First-principles data

Q: What does DFT (r2SCAN) give for Zr_La (site 1 of 2) in Ca3La3Sn4 (space group Amm2, orthorhombic) (1 out of 9)?
A: The ΔE_sub is 1.6 eV.

Q: What does DFT (r2SCAN) give for S_Te (5-fold site) in a sheet of InSbTe2 (1 out of 16) (remark: doubtful: it includes the strain energy of another functional's geometry)?
A: The ΔE_sub is -0.2 eV.